compound & symmetry & theory & mean atomic volume [Å³/atom] \\
\hline
KRb2YI6 & R-3 & rMS-RPBEl & 56 \\